Calculated properties

r2SCAN+rVV10 predicts that a single Zn adatom on Si(100)-(2×1), with one OH and one H on each dimer, and every OH on the same side of the row has a shortest distance to an H atom at the transition state of the lowest-barrier hop of 2.94 Å, a h_TS of the easiest hop (zero at the clean surface's outermost atom) of 1.60 Å, a q_Bader(TS), lowest-barrier hop of 0.02 e and an adatom spin moment magnitude (Hirshfeld) at the lowest-barrier hopping saddle point of 0.00 μ_B.
r2SCAN+rVV10 gives one Re adatom on a diamond(111) surface whose top C atoms each carry one H a shortest distance to an H atom at the transition state of the lowest-barrier hop of 1.65 Å, a h_TS of the easiest hop (zero at the clean surface's outermost atom) of 0.76 Å, a q_Bader(TS), lowest-barrier hop of 0.70 e and an adatom spin moment magnitude (Hirshfeld) at the lowest-barrier hopping saddle point of 0.98 μ_B.